First-principles data

SnSi2S6 (Fdd2) by HSE → calculated minimum direct band gap 3.40 eV
ReIr3 (P63/mmc) by GGA-PBE → E$_f$ -0.1 eV per atom